Simulation summary

[PBEsol ΔSCF on r²SCAN+rVV10 geometries] bare β-Si3N4(10-10), surface N atom (bonded to 4 Si; 1.9 Å below the adsorbate-free surface's top heavy atom; one of 2 alike) beside reacted AlCl3 (split into AlCl (on N) and 2 × Cl (on Si)), coverage 0.76 per nm² (remark: its lab check passed, but had no case like this; other products may be lower): N 1s BE (vs. E_vac of the adsorbate-free surface, one-point calibration to experiment) = 404.01 eV, ΔE_B(N 1s) relative to the substrate line = 0.35 eV